Calculated properties

When NaAgO in I4/mmm (ε_[001] = +1%, uniaxial) is calculated with PET-MAD-S 1.6 (machine-learned potential), the energy relative to the unstrained cell is 0.409 meV/atom and the uniaxial stress, positive in tension is 0.760 GPa.
We ran GGA-PBEsol on Si2GeSn in R3m (ε_[1-100] = +2.4%, uniaxial) and found that its energy relative to the unstrained cell is 4.507 meV/atom and its uniaxial stress, positive in tension is 2.504 GPa.
We ran DFT-LDA on InN in F-43m (-4.5% biaxial strain in the (001) plane) and found that its energy relative to the unstrained cell is 30.69 meV/atom and its mean in-plane stress, positive in tension is -7.517 GPa.
We ran PET-OMat-S (machine-learned potential) on SmLaSb2Te2 in P4mm (+0.75% (100) biaxial strain) and found that its energy relative to the unstrained cell is 0.950 meV/atom and its mean in-plane stress, positive in tension is 0.665 GPa.
We ran GGA-PBE on InAlN2 in P3m1 (+1.5% uniaxial strain along [0001], other dimensions held) and found that its energy relative to the unstrained cell is 2.515 meV/atom and its uniaxial stress, positive in tension is 4.505 GPa.
When 2H-SiGe ((0001) in-plane biaxial strain of -2.4%, no out-of-plane cell relaxation) is calculated with Tersoff (force field), the energy relative to the unstrained cell is 17.32 meV/atom and the mean in-plane stress, positive in tension is -5.769 GPa.
We ran SevenNet-l3i5 (machine-learned potential) on Cs2HgGeBr6 in P4/mmm (-1% (001) biaxial strain) and found that its energy relative to the unstrained cell is 1.054 meV/atom and its mean in-plane stress, positive in tension is -0.474 GPa.
We ran PET-OMAD-S (machine-learned potential) on a sheet of Sn2SSe (uniaxial strain ε_xx = -1.2%, x ∥ shortest lattice vector) and found that its energy relative to the unstrained cell is 0.436 meV/atom and its uniaxial stress, positive in tension is -0.272 N/m.
When CdZnSSe in Pmm2 (-1.6% uniaxial strain along [001]) is calculated with GGA-PBE, the energy relative to the unstrained cell is 0.814 meV/atom and the uniaxial stress, positive in tension is -0.586 GPa.
When Al4GaP4Sb in Cm (-4.5% biaxial strain in the (001) plane, other dimensions held) is calculated with GFN1-xTB (tight binding), the energy relative to the unstrained cell is 51.07 meV/atom and the mean in-plane stress, positive in tension is -9.107 GPa.
We ran PET-MAD-S 1.6 (machine-learned potential) on Mg3Cu5 in C222 (ε_[001] = -1%, uniaxial) and found that its energy relative to the unstrained cell is 0.515 meV/atom and its uniaxial stress, positive in tension is -1.181 GPa.
We ran MACE-MPA-0 (machine-learned potential) on SrCaRu2O6 in I-42m (+1.2% (001) biaxial strain) and found that its energy relative to the unstrained cell is 1.731 meV/atom and its mean in-plane stress, positive in tension is 1.880 GPa.
When ScYAl2N4 in P2/m (-1.5% (010) biaxial strain) is calculated with SevenNet-0+D3(BJ) (machine-learned potential), the energy relative to the unstrained cell is 5.656 meV/atom and the mean in-plane stress, positive in tension is -5.753 GPa.
We ran DFT-LDA on InAlO3 in R3c ((10-10) in-plane biaxial strain of +1%, no out-of-plane cell relaxation) and found that its energy relative to the unstrained cell is 2.614 meV/atom and its mean in-plane stress, positive in tension is 4.095 GPa.
We ran PET-OMAD-S (machine-learned potential) on cuprostibite (Cu2Sb) (ε_[110] = -1%, uniaxial) and found that its energy relative to the unstrained cell is 0.420 meV/atom and its uniaxial stress, positive in tension is -0.876 GPa.
We ran GGA-PBE on 3C-SiC in F-43m (-1% (001) biaxial strain) and found that its energy relative to the unstrained cell is 2.855 meV/atom and its mean in-plane stress, positive in tension is -4.408 GPa.
We ran rev-vdW-DF2 on Pb4SSe2Te in Pmm2 ((001) in-plane biaxial strain of -4.5%, no out-of-plane cell relaxation) and found that its energy relative to the unstrained cell is 53.98 meV/atom and its mean in-plane stress, positive in tension is -7.427 GPa.
When brookite TiO2 in Pbca (+5.4% shear, axes [010] and [001]) is calculated with r²SCAN, the energy relative to the unstrained cell is 9.566 meV/atom and the shear stress is 5.258 GPa.
We ran GGA-PBE on a sheet of C (+3% biaxial strain in its plane) and found that its energy relative to the unstrained cell is 55.33 meV/atom and its mean in-plane stress, positive in tension is 10.27 N/m.
We ran CHGNet 0.3.0+D3(BJ) (machine-learned potential) on Ga2PAs in Cm (ε_[100] = +1.5%, uniaxial) and found that its energy relative to the unstrained cell is 0.507 meV/atom and its uniaxial stress, positive in tension is 0.537 GPa.
We ran SevenNet-l3i5 (machine-learned potential) on CoPdSi2 in P2_1/m (+2.4% shear, axes [100] and [010]) and found that its energy relative to the unstrained cell is 1.172 meV/atom and its shear stress is 1.165 GPa.
When TiNbCo6 in P-6m2 (+2.25% shear strain between [0001] and [1-100]) is calculated with MACE-MPA-0 (machine-learned potential), the energy relative to the unstrained cell is 1.119 meV/atom and the shear stress is 1.316 GPa.
When hcp Ir ((0001) in-plane biaxial strain of -3%, no out-of-plane cell relaxation) is calculated with GFN1-xTB (tight binding), the energy relative to the unstrained cell is 46.22 meV/atom and the mean in-plane stress, positive in tension is -17.63 GPa.
When Cr3Si-type Nb3Sb (ε_[110] = +1%, uniaxial) is calculated with GGA-PBE, the energy relative to the unstrained cell is 1.156 meV/atom and the uniaxial stress, positive in tension is 2.034 GPa.
We ran PET-OMAD-S (machine-learned potential) on anti-Th3P4-type La4Sb3 (ε_[111] = -0.8%, uniaxial) and found that its energy relative to the unstrained cell is 0.319 meV/atom and its uniaxial stress, positive in tension is -0.378 GPa.
When Hf3ZrO8 in Amm2 (+0.75% (001) biaxial strain) is calculated with PET-OMat-S+D3(BJ) (machine-learned potential), the energy relative to the unstrained cell is 2.225 meV/atom and the mean in-plane stress, positive in tension is 4.239 GPa.
We ran PBE+D3(BJ) on CdIn2Se4 in P-42m (-1.2% uniaxial strain along [100]) and found that its energy relative to the unstrained cell is 0.293 meV/atom and its uniaxial stress, positive in tension is -0.269 GPa.
We ran r2SCAN+rVV10 on GaS in R-3m ((0001) in-plane biaxial strain of +2.4%, no out-of-plane cell relaxation) and found that its energy relative to the unstrained cell is 11.24 meV/atom and its mean in-plane stress, positive in tension is 3.286 GPa.
When CuAlTi2O6 in R3 (ε_[1-100] = -2%, uniaxial) is calculated with GGA-PBE, the energy relative to the unstrained cell is 2.858 meV/atom and the uniaxial stress, positive in tension is -4.560 GPa.
When Mn2ZrTiO6 in R3 ([1-100] axis strained by +1.5%, remaining dimensions unchanged) is calculated with PET-OMat-S (machine-learned potential), the energy relative to the unstrained cell is 2.230 meV/atom and the uniaxial stress, positive in tension is 3.912 GPa.
We ran MACE-MPA-0 (machine-learned potential) on PdAuSn4Sb4 in C222 (ε_[010] = +1.2%, uniaxial) and found that its energy relative to the unstrained cell is 0.553 meV/atom and its uniaxial stress, positive in tension is 0.557 GPa.
When a sheet of GeSb2Se4 (-0.75% equibiaxial in-plane strain) is calculated with rev-vdW-DF2, the energy relative to the unstrained cell is 0.900 meV/atom and the mean in-plane stress, positive in tension is -0.952 N/m.